Calculated properties

the reaction cyclo[C(CHC)CH(O)CHCHCHCH]* + O* → cyclo[C(CHC)CH(O)CCHCHCH]* + OH* on Ru(10-15); rev-vdW-DF2 (remark: not checked against measurements); energy of reaction with all species adsorbed separately: 0.87 eV
cleavage of chain-like *C6 into *CCCC and *C2 on the (321) facet of Mo, chain-C6: a chain of bare carbon atoms; r²SCAN+rVV10//rev-vdW-DF2 (remark: not checked against measurements); energy of reaction with all species adsorbed separately: -0.70 eV